Computed values

Task: estimate the r2SCAN meta-GGA result for Nb5Si3(110) (I4/mcm).
Answer: surface energy 2.65 J/m²

Q: What does the study of a magnetic slab (r2SCAN) give for MnCoP (Pnma)?
A: The rise of the most magnetic element's moment at the face is 0.35 μB.